| Compound | Symmetry | Method | Average volume per atom [Å³/atom] |
|---|---|---|---|
| AuBiO2 | P63/mmc, #194 | DFT-PBEsol | 18.2 |